Calculated properties

| formula | symmetry | case | method | electron affinity (EA) [eV] |
|---|---|---|---|---|
| BiCaS2Cl | C2/m, no. 12 | (100) surface plane, 6.6-Å-thick slab | DFT (r2SCAN) | 3.93 |
| CrLiBr4 | - | neutral Cr vacancy defect (VCr) in a sheet, 36-site supercell | hybrid DFT (HSE06) | 7.08 |